Computed values

* ordered In0.5Ga0.5As, knocked-on arsenic atom, CuAu-ordered zinc blende structure, bonded to 2 Ga and 2 In, 144-atom cell at 0 K, kicked along [1 -0.03 0.14], 47° from pointing at a bonded neighbour, on a line that passes 1.8 Å from the Ga atom 4.5 Å ahead: r²SCAN molecular dynamics (remark: not checked against measurements; from the kinematics of one head-on collision with a free atom) threshold Xe ion energy for any lasting displacement damage 12.3 eV, knock-on threshold Eth (incident electron energy, any stable defect) 301 keV
* non-crystalline In-Zn oxide of metal composition In:Zn = 2:1, O vacancy holding one H (charge 0; as H on metal; the missing O was bonded to 2 In and 1 Zn; nearest metals In at 2.1 Å, In at 2.2 Å, Zn at 2.8 Å, In at 3.5 Å and Zn at 3.7 Å): HSE06 on r²SCAN geometries (remark: not checked against measurements; a learned potential made the glass; it may ionize in a larger cell; this form is never the stable one in HSE06) overall ESR hyperfine broadening from In, Ga and H nuclei (standard deviation σ) 531.7 mT, root-mean-square width of the entire electron spin resonance spectrum arising from indium, gallium and hydrogen hyperfine interactions (neglecting the nucleus that broadens it most) 27.1 mT, spin PR (fraction of the ~170-atom supercell) 0.026
* N at the Σ5 (310)[001] symmetric tilt grain boundary in fcc Au, most stable interstitial site, one solute atom per 0.54 nm²: DFT-r2SCAN (remark: this method missed its lab check) energy of the segregated solute minus that of the solute on an interstitial site in bulk Au -0.71 eV
* entrance-channel complex of the gas-phase Al(CH3)2Cl + SiCl(CH3)3 → Al(CH3)Cl2 + Si(CH3)4 exchange reaction, singlet: r²SCAN-D4//ωB97X-D3(BJ) (remark: not checked against measurements) enthalpy relative to the separated reactants at 298 K -46.8 kJ mol⁻¹